Computed values

Within PET-OMAD-S (machine-learned potential), KAg2Cu3P2 (space group #166) is found to have a lowest zone-centre optic mode frequency (negative when imaginary) of 39.53 cm^-1.